{"formula": "Cu1 Li1 O2", "sg": "C2/m", "case": "compare: structure", "xc": "RPBE", "volume in RPBE [Å³ per atom]": 10.36, "formation energy in RPBE [eV per atom]": -0.969}